Simulation summary

- HfNbO4 (space group P21/c, monoclinic): DFT (r2SCAN) (remark: doubtful: it includes the strain energy of another functional's geometry) ΔEf -3.3 eV atom⁻¹
- Mg10ZnPb (space group P-62m, hexagonal), -0.75% biaxial strain in the (0001) plane: SevenNet-0 (machine-learned potential) E(ε) − E(0) 0.314 meV per atom, half-trace of the in-plane stress tensor (compression negative) -0.299 GPa